DFT results

Within optB88-vdW, the barium zinc oxysulfide(100) surface (space group Cmcm) (9.8 Å film) is found to have an electron affinity of 2.05 eV.

Within r2SCAN+rVV10, a two-dimensional structure of SnSSe (space group P21/m) (2 layers) is found to have an electron affinity of 5.27 eV.

Within DFT-PBEsol, a (110) film of AlAs (about 14 Å thick) is found to have an electron affinity of 4.61 eV.

Within PBE+D3(BJ), a two-dimensional structure of BiSbSeTe2 (space group R3m) (1 layer) (remark: doubtful) is found to have an electron affinity of 4.66 eV.

the PbMgSSe(11-20) surface (space group R3m) (6.0 Å film) was studied in HSE06@PBE, where its electron affinity equals 3.37 eV.

Measurements on the (110) surface of GaP (F-43m) find an electron affinity of 3.45 eV (single crystal, (110) face, cleaved surface, approximate preliminary value, photoemission). Within DFT-PBE, the zinc-blende gallium(III) phosphide(110) surface (space group F-43m) (7.7 Å film) is found to have an electron affinity of 4.08 eV.

As measured, the (110) surface of InP (F-43m) has an electron affinity of 4.38 eV (single crystal, (110) face, photoelectric threshold minus gap). Within DFT-PBE, the (110) surface of zinc-blende InP (space group F-43m) (4.2 Å film) is found to have an electron affinity of 3.60 eV.

When ZnO (P63mc) is measured, the electron affinity is 4.3 eV. the zinc-blende ZnO(110) surface (8.0 Å film) was studied in DFT (LDA), where its electron affinity equals 5.01 eV.

In the lab, ZrO2 (phase not stated) shows an electron affinity of 2.5 eV. the zirconium oxide(100) surface (space group P42/nmc) (7.2 Å film) was studied in DFT-PBEsol, where its electron affinity equals 2.47 eV.

The (111) surface of diamond-cubic Ge (space group Fd-3m) (16.4 Å film, hydrogen-capped) was studied in DFT-r2SCAN, where its electron affinity equals 3.94 eV.

the ordered GaP0.8As0.2(11-20) surface (space group R3m) (3.9 Å film) was studied in DFT-PBE, where its electron affinity equals 3.67 eV.

the Pb3SeTe2(10-10) surface (space group P-3m1) (3.9 Å film) was studied in HSE06@PBE, where its electron affinity equals 3.94 eV.

Within PBE0@PBE, a neutral Te vacancy (next to 3 Ge and 3 Sb) in a sheet of GeSb2SeTe3 (28-atom cell) (remark: doubtful) is found to have an electron affinity of 5.03 eV.

A two-dimensional structure of GeSb2Se4 (space group R3m) (1 layer) was studied in DFT (LDA) (remark: doubtful), where its electron affinity equals 5.09 eV.

Within DFT-HSE06, the hafnium orthosilicate(10-10) surface (space group P63mc) (5.1 Å film) is found to have an electron affinity of 2.71 eV.

Within HSE06@PBE, a two-dimensional structure of indium monotelluride (space group P63/mmc) (1 layer) is found to have an electron affinity of 3.59 eV.